First-principles data

cubic ordered Hf0.5Zr0.5Fe2 [F-43m], under uniaxial strain of +2% in the [001] direction, other dimensions fixed | r2SCAN+rVV10 | net magnetization 1.21 Bohr magnetons per atom